Calculated properties

formula; space group; case; functional; remark; result
ZrCo4Al; F-43m; -; r2SCAN meta-GGA; -; "reflectance at 450 nm 52 %; reflectance at 550 nm 55 %; reflectance at 633 nm 59 %; reflectance at 650 nm 60 %"
tetragonal La2IrAgAu; P4/nmm, no. 129; 193Ir Mössbauer spectrum; r2SCAN meta-GGA; -; isomer shift (IS) at the Ir site relative to Ir metal 3.51 mm/s
Li3NdSe3; R-3; -; r2SCAN meta-GGA; -; "mh* (ab plane) 1.8 m₀; mh* (∥ c) 0.42 m₀"
rhombohedral RbCeSeS; R3m, no. 160; -; r²SCAN+rVV10; -; "VBM-referenced center of mass of the occupied Se 4p partial DOS -2.60 eV; electron occupation of the 3p subshell per sulfur atom 4.9; VBM-referenced center of mass of the occupied S 3p partial DOS -3.02 eV"
orthorhombic La4Au3In; Pmm2, no. 25; -; r2SCAN meta-GGA; -; "electron occupation of the 5d subshell per lanthanum atom 2.2; mean energy of the filled lanthanum 5d states measured from the Fermi level -2.05 eV; electron occupation of the 4f subshell per lanthanum atom 0.2; mean energy of the filled lanthanum 4f states measured from the Fermi level -1.81 eV; electron occupation of the 5d subshell per gold atom 9.5; mean energy of the filled gold 5d states measured from the Fermi level -4.97 eV"
tetragonal LaPtZnGe2; P4/nmm, no. 129; -; r2SCAN meta-GGA; -; bulk modulus K 102 GPa
triclinic LiRh(IO3)4; P-1, no. 2; -; r²SCAN+rVV10; -; "shortest I–O bond length 1.79 angstrom; shortest Rh–O bond length 2.01 angstrom; shortest Li–O bond length 2.05 angstrom"
monoclinic ScZrSn2; P2/c, no. 13; -; r2SCAN meta-GGA; -; "electron occupation of the 3d subshell per scandium atom 1.9; mean energy of the filled scandium 3d states measured from the Fermi level -1.65 eV; electron occupation of the 4d subshell per zirconium atom 3.2; mean energy of the filled zirconium 4d states measured from the Fermi level -1.86 eV; electron occupation of the 5s subshell per tin atom 1.4; mean energy of the filled tin 5s states measured from the Fermi level -7.92 eV"
CaYMn2O6; Pmn21; -; r²SCAN+U; -; "3d-projected local density of states at the Fermi level per eV per calcium atom 0.007; 4d-projected local density of states at the Fermi level per eV per yttrium atom 0.016; 3d-projected local density of states at the Fermi level per eV per manganese atom 0.38; 2p-projected local density of states at the Fermi level per eV per oxygen atom 0.092"
Fr3LiIrO4; C2/c; -; r2SCAN meta-GGA; -; "electron occupation of the 5d subshell per iridium atom 6.7; VBM-referenced center of mass of the occupied Ir 5d partial DOS -3.61 eV; electron occupation of the 2p subshell per oxygen atom 5.1; VBM-referenced center of mass of the occupied O 2p partial DOS -2.85 eV"
NaTlFeBr5; C2/c; -; HSE06 hybrid DFT; -; calculated Eg 2.5 eV
orthorhombic HfPd3Pt4; Immm, no. 71; -; r2SCAN meta-GGA; -; "reflectance at 450 nm 55 %; reflectance at 550 nm 65 %; reflectance at 633 nm 64 %; reflectance at 650 nm 64 %"
orthorhombic Cs2U2S5; Cmce, no. 64; -; r²SCAN+rVV10; -; formation energy from the elements -1.8 eV/atom
tetragonal LaTeS; P4/nmm, no. 129; -; r²SCAN+rVV10; -; "shortest La–S bond length 2.86 angstrom; dNN(Te–Te) 3.06 angstrom"
orthorhombic Mg14ZnNiO16; Pmmm, no. 47; -; r²SCAN+U; -; "electron occupation of the 3d subshell per zinc atom 9.9; VBM-referenced center of mass of the occupied Zn 3d partial DOS -4.85 eV; electron occupation of the 3d subshell per nickel atom 8.2; VBM-referenced center of mass of the occupied Ni 3d partial DOS -2.80 eV; electron occupation of the 2p subshell per oxygen atom 5.5; VBM-referenced center of mass of the occupied O 2p partial DOS -2.72 eV"
VRh6Pt; P4/mmm; -; r2SCAN meta-GGA; metallic, and in good metals electrons carry most of the heat; "bulk/shear modulus ratio 1.88; compressional wave velocity 6.04 km/s; transverse speed of sound 3.37 km/s; average sound velocity 3.75 km/s; Debye temperature (ΘD) 466 K; lower limit of lattice thermal conductivity 1.2 W m-1 K-1"
monoclinic C7H8KNO3; P2_1/c, no. 14; -; r²SCAN+rVV10; -; "shortest O–H bond length 0.97 angstrom; shortest N–H bond length 1.01 angstrom; shortest C–H bond length 1.08 angstrom; shortest C–O bond length 1.26 angstrom; shortest C–N bond length 1.38 angstrom; dNN(C–C) 1.39 angstrom"
monoclinic Na2In(CO3)(PO4); P2_1/m, no. 11; -; r2SCAN meta-GGA; -; "size of the In NMR quadrupolar coupling CQ 51.7 MHz; highest pure quadrupole resonance frequency of indium 8.35 MHz; electric field gradient Vzz at C 3.06 ×10²¹ V/m²; asymmetry parameter η of the C EFG tensor 0.38; electric field gradient Vzz at P -1.20 ×10²¹ V/m²; asymmetry parameter η of the P EFG tensor 0.48"
cubic Cs4In3PuBr12; Im-3m, no. 229; -; r²SCAN+U; -; magnetic moment per atom 0.0 μB/atom
orthorhombic Sc5MgZn6; Immm, no. 71; -; r2SCAN meta-GGA; -; bulk modulus K 78 GPa
tetragonal K2ZrWN4; I-4, no. 82; -; r2SCAN meta-GGA; -; "mh* (ab plane) 1.2 m₀; mh* (∥ c) 2.4 m₀"
monoclinic Ag2Au4In3; C2/m, no. 12; -; r2SCAN meta-GGA; -; ρλ along the worst axis 15.7 ×10⁻¹⁶ Ω m²
Rb2K2V2O7; C2/m; -; r²SCAN shifted to the HSE06 gap; -; "long-wavelength refractive index 1.75; ion-clamped dielectric constant 3.05; optical constant n at 589 nm 1.78; birefringence Δn at long wavelengths 0.099; 589 nm birefringence 0.105; Abbe value 29"
triclinic Cs7NbIn3As5; P-1, no. 2; -; r²SCAN+rVV10; -; "shortest Nb–As bond length 2.40 angstrom; shortest In–As bond length 2.79 angstrom; shortest Cs–As bond length 3.52 angstrom"
cubic Sc2OsIr; Fm-3m, no. 225; -; r2SCAN meta-GGA; -; "average atomic basin volume of scandium from Bader analysis 9.4 Å3; average atomic basin volume of osmium from Bader analysis 23.3 Å3; average atomic basin volume of iridium from Bader analysis 23.6 Å3"
orthorhombic Ta5Au; Cmmm, no. 65; -; r2SCAN meta-GGA; -; "second-order elastic constant C11 277 GPa; second-order elastic constant C12 135 GPa; second-order elastic constant C13 185 GPa; second-order elastic constant C22 328 GPa; second-order elastic constant C23 177 GPa; second-order elastic constant C33 272 GPa"
tetragonal AgGaAl2; P4/mmm, no. 123; -; r2SCAN meta-GGA; -; "shortest Ag–Al bond length 2.83 angstrom; dNN(Ga–Ga) 2.88 angstrom"
Y2TiTe4; C2/m; -; r²SCAN+rVV10; -; "electron occupation of the 4d subshell per yttrium atom 1.9; electron occupation of the 3d subshell per titanium atom 2.8; VBM-referenced center of mass of the occupied Ti 3d partial DOS -1.55 eV; electron occupation of the 5s subshell per tellurium atom 1.7; VBM-referenced center of mass of the occupied Te 5s partial DOS -11.41 eV; electron occupation of the 5p subshell per tellurium atom 4.6"
hexagonal Nb2Fe3Si; P6_3/mmc, no. 194; -; r2SCAN meta-GGA; -; magnetic moment per atom 0.0 μB/atom
K3MnN3; C2/m; -; r2SCAN meta-GGA; -; average volume per atom 18 A^3/atom
CaIn2Ge2; P-3m1; -; r2SCAN meta-GGA; -; "unscreened free-electron (Drude) plasma energy 1.77 eV; minimum unscreened plasma energy over polarizations 1.30 eV; energy of the lowest plasmon mode 13.05 eV; solar absorptance αs (opaque) 50 %; fraction of daylight transmitted by a 10-nm-thick film 15 %; spectral extent of optical hyperbolicity 0.00 eV"
tetragonal La5Ru2Ga; I4/mcm, no. 140; -; r2SCAN meta-GGA; -; "interband ε2 at 3 eV 14; interband ε2 at 5 eV 6.0"